Computed values

WC run on ZnNiN (P4/mmm, tetragonal), constrained to the MgNiN lattice finished: magnetic moment = 0.0 μB/atom
DFT-PBEsol run on Pd3Mn7 (C2/m, monoclinic), constrained to the Pd3Ni7 lattice (remark: doubtful) finished: magnetic moment = 0.5 μB/atom